Simulation summary

According to HSE06@PBE, tetragonal Al2AsSb in P-4m2, tetragonal has a calculated width of the largest electronic gap close to EF of 1.296 eV and a calculated gap between the highest occupied and lowest unoccupied levels of 1.296 eV.
According to rSCAN, a (11-20) slab of hexagonal LuCsS2 in P63/mmc, hexagonal (d_slab = 9.9 Å) (remark: doubtful: it includes the strain energy of another functional's geometry) has a surface energy of 0.58 J/m2.
According to DFT-PBE, tetragonal Zn2Li2AsP in P-4m2, tetragonal has a volume per atom of 17.1 A^3/atom.
At the PET-OMat-S (machine-learned potential) level, monoclinic Si6CN7 in Pm, monoclinic (dopants on nearby sites) shows a defect–defect interaction energy (negative if attractive) of -0.097 eV.
At the rSCAN level, a sheet of SnTiSe4 shows a DOS within ~0.4 eV of EF of 0.212 states/eV per atom.
At the DFT-PBEsol level, BaSrBiNbO6 in I-4 shows a highest Γ-point phonon frequency of the simulation cell of 743.1 cm^-1.
At the rSCAN level, cubic rubidium cadmium fluoride in Pm-3m, cubic shows a calculated bandgap energy of 3.74 eV.
According to SevenNet-0 (machine-learned potential), a (100) slab of theta-alumina (d_slab = 5.8 Å) has a surface energy of 0.55 J/m2. In the lab, Al2O3 (phase not stated) shows a mean surface energy of 0.905 J/m² (polycrystal).